Calculated properties

Calculations on an O atom (bonded to 2 In, 1 Ga and 1 Zn; to 2 In and 1 Ga without the defect; 2.56 Å from the defect) at interstitial H (charge -1; as H on metal; nearest metals Ga at 1.6 Å, Ga at 2.1 Å, Zn at 3.3 Å, In at 3.3 Å and Ga at 3.3 Å) in glassy InGaZnO4 with HSE06 on r²SCAN geometries (remark: such values missed their lab check; a learned potential made the glass; usually not the lowest form at this charge) yield an electric quadrupole coupling constant C_Q of the O-17 nucleus of 4.55 MHz.

With rev-vdW-DF2//r²SCAN+rVV10, we obtain for WF6 adsorbed on α-cristobalite SiO2(101) with 4.9 Si-CH3 per nm² (coverage 0.61 per nm², reacted: split into WCH3F5 (with CH3 from the surface, unbound) and F (on Si), 1 W-F bond opened) (remark: not checked against measurements; other products may be lower) a reaction energy for chemisorption from the gas, with reaction at the surface (negative = exothermic) of -0.13 eV.